crystal; space group; theory; mean distance from the In site to its 6 nearest neighbours [Å]
NaLa2InTe4; P2/m, monoclinic; HSE06; 3.403